DFT results

compound, system, functional, remark, bond dissociation energy (BDE) at 0 K [eV]
gas-phase dissociation TaMeCl3 → TaCl3 + CH3, -, r²SCAN-D4//ωB97X-D3(BJ), not checked against measurements; a ground state's spin is unsure, 2.72
gas-phase dissociation ZnMe2(SMe2) → ZnMe2 + Me2S, -, PBE0-D3(BJ)//ωB97X-D3(BJ), not checked against measurements, 0.25
the gas-phase dissociation SiBr2 → SiBr + Br, -, r²SCAN-D4//ωB97X-D3(BJ), not checked against measurements, 3.72
homolytic cleavage of the Cd–I bond in gaseous CdI, -, r²SCAN-D4//ωB97X-D3(BJ), not checked against measurements, 1.20
reaction RuI2(CO)4(g) → RuI(CO)4(g) + I(g), -, r²SCAN-D4//ωB97X-D3(BJ), not checked against measurements, 2.06
reaction SbH2Cl(g) → SbHCl(g) + H(g), -, PBE0-D3(BJ)//ωB97X-D3(BJ), not checked against measurements, 2.60
the gas-phase dissociation GeH(OH)2 → Ge(OH)2 + H, -, B2GP-PLYP-D3(BJ)//ωB97X-D3(BJ), not checked against measurements, 1.02
the gas-phase dissociation AsOCl → AsCl + O, -, r²SCAN-D4//ωB97X-D3(BJ), not checked against measurements, 5.21
the gas-phase dissociation B(O)Me → BMe + O, -, PBE0-D3(BJ)//ωB97X-D3(BJ), not checked against measurements, 9.27
reaction MoOF2(g) → MoOF(g) + F(g), -, PBE0-D3(BJ)//ωB97X-D3(BJ), not checked against measurements, 5.44
reaction SiHClBrI(g) → SiClBrI(g) + H(g), -, B2GP-PLYP-D3(BJ)//ωB97X-D3(BJ), not checked against measurements, 3.60
reaction IrOCl2(g) → IrOCl(g) + Cl(g), -, CCSD(T)//ωB97X-D3(BJ), not checked against measurements; some of this molecule's thresholds have a large triples correction; spin-contaminated, 2.76
removal of CO from gaseous MoH(CO) to leave MoH, -, ωB97M-V//ωB97X-D3(BJ), not checked against measurements, 0.84
the gas-phase dissociation BH2(SiH3) → BH2 + SiH3, -, ωB97M-V//ωB97X-D3(BJ), not checked against measurements, 3.72
gas-phase dissociation W(NtBu)(NMe2) → W(NMe2) + NtBu, -, B2GP-PLYP-D3(BJ)//ωB97X-D3(BJ), not checked against measurements; a ground state's spin is unsure, 5.57
reaction CHF2Br(g) → CHFBr(g) + F(g), -, B2GP-PLYP-D3(BJ)//ωB97X-D3(BJ), not checked against measurements, 4.93
homolytic cleavage of the Pt–O bond in gaseous PtO, -, r²SCAN-D4//ωB97X-D3(BJ), "not checked against measurements; includes a large, rough spin-orbit shift; a ground state's spin is unsure", 4.62
gas-phase dissociation InMe(OMe) → InMe + OCH3, -, ωB97M-V//ωB97X-D3(BJ), not checked against measurements, 1.79
the gas-phase dissociation BCl2(Me-amd) → BCl(Me-amd) + Cl, "Me-amd: N,N'-dimethylacetamidinato", B2GP-PLYP-D3(BJ)//ωB97X-D3(BJ), not checked against measurements, 4.42
gas-phase dissociation InMe(hfac) → In(hfac) + CH3, hfac: hexafluoroacetylacetonato, ωB97M-V//ωB97X-D3(BJ), not checked against measurements, 0.69
reaction TiBr2(g) → TiBr(g) + Br(g), -, r²SCAN-D4//ωB97X-D3(BJ), not checked against measurements, 4.37
the gas-phase dissociation GeHFCl2 → GeFCl2 + H, -, B2GP-PLYP-D3(BJ)//ωB97X-D3(BJ), not checked against measurements, 3.35
gas-phase dissociation Zr(MeCp)2(OMe) → Zr(MeCp)(OMe) + MeCp, -, B2GP-PLYP-D3(BJ)//ωB97X-D3(BJ), not checked against measurements, 4.59
the gas-phase dissociation Se(NH2)(OiPr) → Se(NH2) + OiPr, -, ωB97M-V//ωB97X-D3(BJ), not checked against measurements, 2.25